Computed values

Within HSE06, NiP₂O₆ (C2/c) is found to have an ε∞ of 2.71, a refr. index of 1.65, a birefringence of 0.019, a sub-bandgap reflectance of 0.060 and an electronic polarizability of 9.01 Å³ per formula unit.
Within r²SCAN + SOC, Hg₂GeSe₄ (I4̄) (remark: The undoped crystal's own electrons and holes change the coefficient by 10 μV/K or more up to 10¹⁹ per cm³ at 900 K, and the second set's often at heavier doping and lower temperature too. Those values hang on the gap, and on giving electrons and holes the same relaxation time. r2SCAN usually makes a gap too narrow. HSE06 gives these bands a gap of 1.14 eV) is found to have a Seebeck coefficient S (undoped, DOS scattering, 600 K) of -578 μV/K and a Seebeck coefficient S (undoped, DOS scattering, 900 K) of -371 μV/K.
HgCdS₂ (P3m1) was studied in r²SCAN and r²SCAN+rVV10, where its wavenumber of the highest-lying longitudinal polar phonon equals 297 cm-1.
NdAl₃(BO₃)₄ (C2/c) (300 K) was studied in r²SCAN, where its lattice thermal conductivity equals 7.6 W/m-K, its phonon thermal conductivity of the isotopically pure crystal equals 7.8 W/m-K, its phonon thermal conductivity κph in grains of size 100 nm equals 5.7 W/m-K, its thermal diffusivity of the lattice equals 2.9 mm²/s, its volumetric heat capacity at constant volume equals 2.65 MJ/(m³ K) and its anharmonic phonon line width in % of frequency (heat-capacity-weighted average) equals 1.0.
Within r²SCAN, L12 Cu3Ag (Pm-3m) (at 600 K) (remark: metallic, and in good metals electrons carry most of the heat; by r2SCAN, their part is 290 W/(m K) at 300 K; the lattice part leaves out scattering by electrons, so may be too high) is found to have a lattice thermal conductivity of 1.9 W/m-K, a phonon thermal conductivity of the isotopically pure crystal of 1.9 W/m-K, a phonon thermal conductivity κph in grains of size 100 nm of 1.7 W/m-K, a thermal diffusivity of the lattice of 0.59 mm²/s, a volumetric heat capacity at constant volume of 3.16 MJ/(m³ K) and an anharmonic phonon line width in % of frequency (heat-capacity-weighted average) of 7.9.
Within HSE06, electrons in KErO2 (R-3m) is found to have a thermoelectric power at 900 K and a carrier density of 1e+18 cm⁻³ of -696 μV/K, a thermoelectric power at 900 K and a carrier density of 1e+19 cm⁻³ of -498 μV/K, a thermoelectric power at 900 K and a carrier density of 1e+20 cm⁻³ of -303 μV/K and a thermoelectric power at 900 K and a carrier density of 1e+21 cm⁻³ of -128 μV/K.
Mg2V3O8 (C2/m) was studied in r²SCAN+U, where its rms displacement u_rms of O along [100] at T = 298 K equals 0.077 Å, its O rms displacement from equilibrium along b, ⟨u_b²⟩^(1/2), at 298 K equals 0.078 Å and its 298 K rms displacement ⟨u_c²⟩^(1/2) of oxygen atoms equals 0.076 Å.
Within r²SCAN+rVV10, BiSiSe₃ (R3̄) is found to have a maximum phonon frequency of 540 cm-1, a mean vibrational frequency of 167 cm-1, a Debye temperature from the mean phonon frequency of 321 K, a largest frequency gap in the phonon band structure of 116 cm-1, a zero-point energy of 31.1 meV/atom and a mass-specific isochoric heat capacity at 298 K of 0.244 J g⁻¹ K⁻¹.